Computed values

Q: What does PBEsol ΔSCF on r2SCAN+rVV10 geometries give for a C atom (in C5H5MgO3; bonded to H and 2 C; C-C 1.34 to 1.47 Å) of the adsorbed product of the step O-Mg(C5H5)* + O3 → O-Mg(C5H5O3)* (earlier: MgCp2 binds at O-H and loses Cp as CpH) on α-cristobalite SiO2(101) with 4.9 single silanols per nm² (coverage 0.61 per nm²) (remark: not checked against measurements; the product may have lower forms)?
A: The core-level C 1s binding-energy shift (relative to C bonded to H, 2 C and Mg in gaseous MgCp2) is -0.58 eV.